Computed values

tetragonal Zr₄GaSi (I422), aluminum-on-gallium substitution (Al_Ga), site fraction 1/4 by r²SCAN => length of lattice vector a 6.666 Å, unit-cell parameter c 5.386 Å, average nearest-neighbor distance at the 10-coordinate dopant site 2.830 Å, relative change in mean atomic volume 0.361 %
monoclinic BaMoO₄ (C2/c), arsenic-on-molybdenum substitution (As_Mo), site fraction 1/4 by r²SCAN => length of lattice vector a 7.900 Å, unit-cell parameter b 12.78 Å, unit-cell parameter c 5.584 Å, average nearest-neighbor distance at the 4-coordinate dopant site 1.703 Å, relative change in mean atomic volume -0.789 %
orthorhombic AgNO₃ (P2₁2₁2), cadmium-on-silver substitution (Cd_Ag), site fraction 1/8 by r²SCAN => length of lattice vector a 3.935 Å, unit-cell parameter b 6.482 Å, unit-cell parameter c 5.145 Å, average nearest-neighbor distance at the 6-coordinate dopant site 2.362 Å, relative change in mean atomic volume -0.302 %
orthorhombic CaMg₃O₄ (Cmmm) by r²SCAN => length of lattice vector a 6.194 Å, unit-cell parameter b 8.747 Å, unit-cell parameter c 3.089 Å
tetragonal MoRu₃Al₂ (P4/mmm), zinc-on-aluminum substitution (Zn_Al), site fraction 1/8 by r²SCAN => length of lattice vector a 3.008 Å, unit-cell parameter c 9.132 Å, average nearest-neighbor distance at the 14-coordinate dopant site 2.780 Å, relative change in mean atomic volume 0.160 %
monoclinic PdTa₂Te₆ (C2/m) by r2SCAN+rVV10 => length of lattice vector a 13.69 Å, unit-cell parameter b 3.603 Å, unit-cell parameter c 11.28 Å
hexagonal Zr₂NiZn₃ (P6₃/mmc), tungsten-on-zirconium substitution (W_Zr), site fraction 1/12 by r²SCAN => length of lattice vector a 5.095 Å, unit-cell parameter c 8.239 Å, average nearest-neighbor distance at the 16-coordinate dopant site 2.969 Å, relative change in mean atomic volume -1.363 %
monoclinic FeRhS₄ (P2₁/c) by GGA-PBEsol => length of lattice vector a 5.485 Å, unit-cell parameter b 5.482 Å, unit-cell parameter c 5.479 Å, theoretical density 5.784 g cm⁻³, average nearest-neighbor distance ⟨dNN⟩ 2.231 Å, β (conventional cell) 90.22 °
rhombohedral La₆RhCo (R-3) by r²SCAN => length of lattice vector a 6.875 Å, unit-cell parameter c 19.89 Å, theoretical density 6.089 g cm⁻³, average nearest-neighbor distance ⟨dNN⟩ 2.782 Å, min. internuclear distance 2.770 Å
trigonal Ti₃Mo₂Si₃C₈ (P3m1) by r²SCAN => length of lattice vector a 3.177 Å, unit-cell parameter c 21.96 Å
tetragonal Pd₂Au₂Al (I4/mmm), tin-on-aluminum substitution (Sn_Al), site fraction 1/5 by r²SCAN => length of lattice vector a 3.006 Å, unit-cell parameter c 17.62 Å, average nearest-neighbor distance at the 8-coordinate dopant site 2.664 Å, relative change in mean atomic volume 2.049 %
hexagonal Y₅Ge₃ (P6₃/mcm) by r²SCAN => length of lattice vector a 8.495 Å, unit-cell parameter c 6.439 Å [experiment: a = 8.47, c = 6.35 Å (hexagonal)]
MnGe2 (I4/mcm), Co substituting for Mn, 1 in 8 by r²SCAN (remark: doubtful: the cells may differ in a second way, such as a distortion that only some of them made, so their differences needn't come from the stated change) => length of lattice vector a 5.969 Å, unit-cell parameter c 5.066 Å, average nearest-neighbor distance at the 10-coordinate dopant site 2.547 Å, relative change in mean atomic volume 0.556 %
stannite Cu2HgSnSe4 (I-42m), V substituting for Sn, 1 in 5 by r²SCAN => length of lattice vector a 5.838 Å, unit-cell parameter c 11.43 Å, average nearest-neighbor distance at the 4-coordinate dopant site 2.403 Å, relative change in mean atomic volume -1.400 %
Pt₅Ni₄, thin film exposing the (001) face, t_film ≈ 8 Å, surface ∥ parent {210}_cubic by GGA-PBEsol => length of lattice vector a 3.722 Å, unit-cell parameter b 8.410 Å, average nearest-neighbor distance ⟨dNN⟩ 2.487 Å, geometric thickness (center to center of the outermost atoms) 6.235 Å
Cu3SbSe4 (I-42m), Mo substituting for Cu (site 1 of 2), 6.67% Mo by r²SCAN => length of lattice vector a 5.749 Å, unit-cell parameter c 11.18 Å, average nearest-neighbor distance at the 4-coordinate dopant site 2.366 Å, relative change in mean atomic volume 2.069 %
trigonal Sn₃Pt₂S₁₀ (P-3m1) by r2SCAN+D3(BJ) => length of lattice vector a 3.612 Å, unit-cell parameter c 28.00 Å
monoclinic LaBiO₄ (P2₁/c), germanium-on-bismuth substitution (Ge_Bi), site fraction 1/4 by r²SCAN => length of lattice vector a 7.786 Å, unit-cell parameter b 5.669 Å, unit-cell parameter c 7.945 Å, average nearest-neighbor distance at the 6-coordinate dopant site 1.930 Å, relative change in mean atomic volume -3.454 %
monoclinic LaO₂ (C2/m), selenium-on-oxygen substitution (Se_O) (5-fold site), site fraction 1/36 by HSE => length of lattice vector a 6.870 Å, unit-cell parameter b 4.103 Å, unit-cell parameter c 6.758 Å, avg. dopant–NN distance 1.795 Å, relative change in mean atomic volume 2.206 %
orthorhombic NiSi (Pmmn), molybdenum-on-nickel substitution (Mo_Ni), site fraction 1/16 by r²SCAN => length of lattice vector a 3.194 Å, unit-cell parameter b 3.071 Å, unit-cell parameter c 4.724 Å, average nearest-neighbor distance at the 10-coordinate dopant site 2.562 Å, relative change in mean atomic volume 2.446 %
A15 V3Au (Pm-3n) by GGA-PBEsol => length of lattice vector a 4.806 Å [experiment: a = 4.883 Å (A15)]
calcite-type TiBO₃, zirconium-on-titanium substitution (Zr_Ti), site fraction 1/8 by r²SCAN => length of lattice vector a 4.704 Å, unit-cell parameter c 15.07 Å, average nearest-neighbor distance at the 6-coordinate dopant site 2.101 Å, relative change in mean atomic volume 3.056 %
triclinic ordered Zr₀.₅Ti₀.₅S₀.₅Se₁.₅ (P1) by rVV10 => length of lattice vector a 3.668 Å, unit-cell parameter b 6.365 Å, unit-cell parameter c 7.152 Å, theoretical density 4.761 g cm⁻³, average nearest-neighbor distance ⟨dNN⟩ 2.554 Å, mean interatomic distance between titanium and its 6 nearest neighbouring atoms 2.570 Å
tetragonal TiZnIn₂ (P4/mmm) by r²SCAN => length of lattice vector a 4.237 Å, unit-cell parameter c 4.131 Å